A tantalum substitutional on titanium (site 2 of 2) in Ti3Zr2C5 in #71 (1 in 15) was studied in r²SCAN, where its a-axis length equals 3.175 Å, its b equals 4.518 Å, its c-axis lattice parameter equals 15.89 Å, its ⟨dNN⟩ (dopant site, 6-fold coordination) equals 2.210 Å and its relative change in mean atomic volume equals 0.320 %. Within HSE, a neutral potassium antisite on the cesium site in PdK2CsF5 in #127 (36-atom cell) is found to have a computed width of the largest electronic gap close to EF of 4.734 eV and a computed HOMO-LUMO energy gap ΔEHL of 4.734 eV. Within GGA-PBEsol, a 2D sheet of InSbSe3 is found to have an ionization potential (IP) of 5.18 eV. A (001) slab of CoRh4 in #12 (16.8 Å film) was studied in DFT-LDA (remark: doubtful: it includes the strain energy of another functional's geometry), where its surface energy equals 3.06 J/m^2.